When a Zn atom (bonded to 4 O; 3.77 Å from the defect) at an O vacancy (charge 0; the missing O was bonded to 2 In and 1 Ga; nearest metals Ga at 1.1 Å, In at 2.0 Å, In at 3.0 Å, Zn at 3.2 Å and In at 3.6 Å) in melt-quenched amorphous InGaZnO4 (quench rate 270 K/ps) is calculated with DFT (r2SCAN) (remark: not checked against measurements; a learned potential made the glass; includes a lasting rearrangement of the glass; with the core hole its sign may differ), the initial-state Zn 1s core-level binding energy shift relative to the Zn average in the defect-free film is -0.21 eV and the initial-state zinc 1s core-electron binding energy minus that of the same atom without the defect is -0.02 eV. When a Zn atom (bonded to 5 O; 3.59 Å from the defect) at an O vacancy (charge +2; the missing O was bonded to 2 In and 2 Zn; nearest metals Zn at 2.0 Å, In at 2.4 Å, In at 2.4 Å, Zn at 3.0 Å and Ga at 3.4 Å) in non-crystalline In–Ga–Zn oxide with [In]:[Ga]:[Zn] = 1:1:2 is calculated with DFT (r2SCAN) (remark: not checked against measurements; a learned potential made the glass; includes a lasting rearrangement of the glass; without the cell's charged background, about 0.2 eV higher per unit of positive charge; with the core hole its sign may differ), the initial-state Zn 1s core-level binding energy shift relative to the Zn average in the defect-free film is 0.27 eV and the initial-state zinc 1s core-electron binding energy minus that of the same atom without the defect is 0.10 eV.